Formula & Symmetry & Case & Method & ΔH_sol(Mg) [eV] & Mg solution enthalpy at saturation [eV] & Change in crystal volume on incorporating a single magnesium impurity [Å3] \\
\hline
Hf3AlC & Cmcm & dilute Mg solute & r2SCAN meta-GGA & 0.60 & 0.62 & 4.3 \\
Ti2Rh5Al & Pbam & dilute Mg solute & r2SCAN meta-GGA & -0.52 & 0.57 & 0.9 \\
Ru5Rh & Cm & isolated Mg impurity & r2SCAN meta-GGA & 0.25 & 1.27 & 2.4 \\
Co21Sn2B6 & Fm-3m & dilute Mg solute & r2SCAN meta-GGA & -0.18 & 0.21 & 3.7 \\